Simulation summary

r2SCAN+rVV10 run on AgC2O2 (P21/c) finished: B/G = 3.63, speed of sound (longitudinal) = 3.55 km s⁻¹, transverse elastic wave velocity v_t = 1.60 km s⁻¹, average speed of sound = 1.80 km s⁻¹, characteristic Debye temperature Θ = 235 K, glass limit of κ_lat = 0.72 W/m·K